Simulation summary

Formula & System & Theory & Remark & Result \\
\hline
O vacancy near the interface of HfO$_2$/SiO$_2$ on Si(001) & Hf-coordinated site (CN = 3) in a-HfO$_2$, d = 1.1 Å from interface 2, the first SiO$_2$/HfO$_2$ junction & r2SCAN & one site in one model; not converged with the cell's size; a lower structure may be missing; the same calculation in HSE06 missed its lab check & (+2/0) charge transition level above the Si VBM 0.70 eV \\
•Si≡O3 defect near the SiO$_2$/Si(001) interface & 3.1 Å into the a-SiO$_2$ from interface 1 & HSE06 & one site in one model; one charge is only metastable; this method missed its lab check & (0/-1) charge transition level above the Si VBM 1.52 eV \\
Si dangling bond back-bonded to two Si and one O near the Al$_2$O$_3$/Si(001) interface & interface 2 (lower Si(001) face in contact with Al$_2$O$_3$), 0.6 Å into the Si & TASK & one site in one model; the same calculation in HSE06 failed its lab check & (+1/0) charge transition level above the Si VBM 0.02 eV; (0/-1) charge transition level above the Si VBM 0.23 eV \\
interstitial H in the Si$_3$N$_4$/Si(111) interface region & amorphous Si$_3$N$_4$ layer, 3.3 Å away from interface 1, bonded to 1 nitrogen when the charge is +1 and to 1 silicon when it is -1 & HISS & one site in one model; the same calculation in HSE06 missed its lab check & (+1/-1) charge transition level above the Si VBM 1.40 eV \\